Computed values

Calculations on CaMgO2 (space group P4/mmm) with rigid-ion Morse (force field) yield a mixing enthalpy with respect to Fm-3m CaO and Fm-3m MgO of 152.5 meV atom⁻¹. With TPSS, we obtain for MgCa3O4 (space group No. 221) (remark: doubtful: it includes the strain energy of another functional's geometry) a mixing enthalpy with respect to Fm-3m CaO and Fm-3m MgO of 107.3 meV atom⁻¹.